Simulation summary

When Pd2 Pt4 Si3 (space group Amm2, orthorhombic) (sheared by +1.12% between the [010] and [100] axes) is calculated with PET-MAD-S 1.6 (machine-learned potential), the strain energy is 0.326 meV atom⁻¹ and the shear stress is 0.647 GPa.
When Bi1 In1 O3 (space group Pnma, orthorhombic) ((001) in-plane biaxial strain of +3%) is calculated with PBE+D3, the strain energy is 15.47 meV atom⁻¹ and the average in-plane stress (tensile positive) is 5.558 GPa.
We ran LDA on Mg1 Se6 Zn5 (space group P3m1, trigonal) ((10-10) in-plane biaxial strain of +1.6%) and found that its strain energy is 3.823 meV atom⁻¹ and its average in-plane stress (tensile positive) is 1.802 GPa.
When WC-type NbN (space group P-6m2) (+2.25% biaxial strain in the (0001) plane, other dimensions held) is calculated with SevenNet-0 (machine-learned potential), the strain energy is 22.80 meV atom⁻¹ and the average in-plane stress (tensile positive) is 14.03 GPa.
We ran PET-MAD-S 1.6+D3(BJ) (machine-learned potential) on cubic perovskite SrSnO3 (-2% [001] uniaxial strain) and found that its strain energy is 5.327 meV atom⁻¹ and its uniaxial stress σ (positive in tension) is -6.591 GPa.
When a two-dimensional structure of Bi1 Sb3 Te6 (ε_biax = +0.5% in plane) is calculated with PBE+D3(BJ), the strain energy is 0.395 meV atom⁻¹ and the average in-plane stress σ_2D (+ tensile, − compressive) is 0.389 N/m.
We ran SevenNet-0+D3(BJ) (machine-learned potential) on Hf1 O6 Pb2 Ti1 (space group Pmm2, orthorhombic) ((100) in-plane biaxial strain of -0.5%) and found that its strain energy is 0.472 meV atom⁻¹ and its average in-plane stress (tensile positive) is -1.133 GPa.
When C5 W1 Zr4 (space group R-3m, rhombohedral) (-3% [0001] uniaxial strain) is calculated with MACE-MPA-0 (machine-learned potential), the strain energy is 16.27 meV atom⁻¹ and the uniaxial stress σ (positive in tension) is -13.53 GPa.